rhombohedral antimony tritelluride / rev-vdW-DF2 / crystal density: 6.35 g cm⁻³ / signed distance to the hull of all other phases (positive above): -31 meV/atom / electronic DOS g(EF): 0.00 per eV per atom [observed: density = 6.5 g/cm³ (rhombohedral)]
Pd6Te in R-3m / r2SCAN+rVV10 / crystal density: 11.60 g cm⁻³ / signed distance to the hull of all other phases (positive above): 40 meV/atom / cohesive energy per atom: 4.32 eV/atom / electronic DOS g(EF): 0.66 per eV per atom
Ti13Mg5O30 in Pm / DFT-r2SCAN / crystal density: 3.72 g cm⁻³ / signed distance to the hull of all other phases (positive above): 0 meV/atom / cohesive energy per atom: 6.49 eV/atom / electronic DOS g(EF): 0.14 per eV per atom
AuKI3 in P2_1/c / r2SCAN+rVV10 / crystal density: 5.43 g cm⁻³ / signed distance to the hull of all other phases (positive above): -11 meV/atom / cohesive energy per atom: 2.55 eV/atom
BaLaCuTe3 in Pnma / DFT-r2SCAN / crystal density: 5.88 g cm⁻³ / signed distance to the hull of all other phases (positive above): -18 meV/atom / cohesive energy per atom: 4.31 eV/atom
MoNaRb2Cl6 in Fm-3m / r2SCAN+U+rVV10 / crystal density: 3.11 g cm⁻³ / signed distance to the hull of all other phases (positive above): -18 meV/atom
Mo3MgS4 in P-1 / r2SCAN+rVV10 / crystal density: 5.22 g cm⁻³ / signed distance to the hull of all other phases (positive above): -9 meV/atom / cohesive energy per atom: 5.01 eV/atom
palladium monoselenide in P4_2/m / DFT-r2SCAN / crystal density: 7.68 g cm⁻³ / signed distance to the hull of all other phases (positive above): -22 meV/atom / cohesive energy per atom: 3.70 eV/atom / electronic DOS g(EF): 0.05 per eV per atom [observed: density = 7.8 g/cm³]
Lu3Sb5O12 in I-43m / DFT-r2SCAN / crystal density: 7.25 g cm⁻³ / signed distance to the hull of all other phases (positive above): -39 meV/atom / cohesive energy per atom: 5.37 eV/atom
LaGeSe3 in P2_1/c / DFT-r2SCAN / crystal density: 5.49 g cm⁻³ / signed distance to the hull of all other phases (positive above): 0 meV/atom / cohesive energy per atom: 4.41 eV/atom
V2CaBaO7 in P2_1/c / r2SCAN+U / crystal density: 3.63 g cm⁻³ / signed distance to the hull of all other phases (positive above): 1 meV/atom
Zn3CoSc4 in P4/mmm / DFT-r2SCAN / crystal density: 5.08 g cm⁻³ / signed distance to the hull of all other phases (positive above): 3 meV/atom / cohesive energy per atom: 3.55 eV/atom / electronic DOS g(EF): 0.59 per eV per atom
Al2Zn2Ca in I4/mmm / DFT-r2SCAN / crystal density: 3.93 g cm⁻³ / signed distance to the hull of all other phases (positive above): -37 meV/atom / cohesive energy per atom: 2.78 eV/atom / electronic DOS g(EF): 0.34 per eV per atom
FeAsSe in P21/c / DFT-r2SCAN / crystal density: 7.41 g cm⁻³ / signed distance to the hull of all other phases (positive above): 82 meV/atom / cohesive energy per atom: 3.56 eV/atom [observed: density = 7.24 g/cm³ (arsenopyrite type, 298 K, X-ray density)]
Ag2TeSe3 in Cc / r2SCAN+rVV10 / crystal density: 7.06 g cm⁻³ / signed distance to the hull of all other phases (positive above): 4 meV/atom / cohesive energy per atom: 2.90 eV/atom / electronic DOS g(EF): 0.06 per eV per atom
AlGaMn in P4/nmm / DFT-r2SCAN / crystal density: 5.64 g cm⁻³ / signed distance to the hull of all other phases (positive above): 51 meV/atom / cohesive energy per atom: 3.40 eV/atom / electronic DOS g(EF): 0.35 per eV per atom
hexagonal elpasolite Cs2NaAlF6 in R-3m / DFT-r2SCAN / crystal density: 4.37 g cm⁻³ / signed distance to the hull of all other phases (positive above): -28 meV/atom / cohesive energy per atom: 4.57 eV/atom
ScTiB4 in P6/mmm / DFT-r2SCAN / crystal density: 4.07 g cm⁻³ / signed distance to the hull of all other phases (positive above): 2 meV/atom / cohesive energy per atom: 6.59 eV/atom / electronic DOS g(EF): 0.24 per eV per atom
Na3VO4 in Pmn21 / DFT-r2SCAN / crystal density: 2.60 g cm⁻³ / signed distance to the hull of all other phases (positive above): -82 meV/atom / cohesive energy per atom: 4.75 eV/atom [observed: Na3VO4 (cubic): density = 2.722 g/cm³]
Zr3TeCl7 in P-3m1 / r2SCAN+rVV10 / crystal density: 3.68 g cm⁻³ / signed distance to the hull of all other phases (positive above): -8 meV/atom / cohesive energy per atom: 4.66 eV/atom
Sn7Be16CrGe8As32 in P-4 / DFT-r2SCAN / crystal density: 4.99 g cm⁻³ / signed distance to the hull of all other phases (positive above): 30 meV/atom / cohesive energy per atom: 3.50 eV/atom / electronic DOS g(EF): 0.00 per eV per atom
BiSbTeSe2 in R3m / rev-vdW-DF2 / crystal density: 6.85 g cm⁻³ / signed distance to the hull of all other phases (positive above): -3 meV/atom
Pt40Fe15Sc in P1 / DFT-r2SCAN / crystal density: 17.45 g cm⁻³ / signed distance to the hull of all other phases (positive above): 82 meV/atom / cohesive energy per atom: 5.66 eV/atom / electronic DOS g(EF): 0.67 per eV per atom
VZn7Hg8O16 in C2/m / r2SCANh / crystal density: 9.26 g cm⁻³ / signed distance to the hull of all other phases (positive above): 140 meV/atom
Ni6NbTe2 in I4mm / DFT-r2SCAN / crystal density: 8.72 g cm⁻³ / signed distance to the hull of all other phases (positive above): 53 meV/atom / cohesive energy per atom: 4.50 eV/atom / electronic DOS g(EF): 0.56 per eV per atom
Rh3Te4 in C2/m / DFT-r2SCAN / crystal density: 8.75 g cm⁻³ / signed distance to the hull of all other phases (positive above): -1 meV/atom / cohesive energy per atom: 4.06 eV/atom / electronic DOS g(EF): 0.41 per eV per atom
Hf3Ru4In in Im-3m / DFT-r2SCAN / crystal density: 13.19 g cm⁻³ / signed distance to the hull of all other phases (positive above): 7 meV/atom / cohesive energy per atom: 6.54 eV/atom / electronic DOS g(EF): 0.34 per eV per atom
Pb3Na2Br8 in C2/m / r2SCAN+rVV10 / crystal density: 4.97 g cm⁻³ / signed distance to the hull of all other phases (positive above): 49 meV/atom / cohesive energy per atom: 3.04 eV/atom
Ag2Pt3Ba in P6/mmm / DFT-r2SCAN / crystal density: 12.86 g cm⁻³ / signed distance to the hull of all other phases (positive above): 10 meV/atom / cohesive energy per atom: 4.60 eV/atom / electronic DOS g(EF): 0.30 per eV per atom
Zr31GeN32 in Pm-3m / DFT-r2SCAN / crystal density: 7.20 g cm⁻³ / signed distance to the hull of all other phases (positive above): 59 meV/atom / cohesive energy per atom: 7.06 eV/atom / electronic DOS g(EF): 0.30 per eV per atom
V2GaN in P63/mmc / DFT-r2SCAN / crystal density: 6.61 g cm⁻³ / signed distance to the hull of all other phases (positive above): 7 meV/atom / cohesive energy per atom: 5.11 eV/atom / electronic DOS g(EF): 0.68 per eV per atom
BiAsS3 in Pna2_1 / DFT-r2SCAN / crystal density: 4.81 g cm⁻³ / signed distance to the hull of all other phases (positive above): 43 meV/atom / cohesive energy per atom: 3.04 eV/atom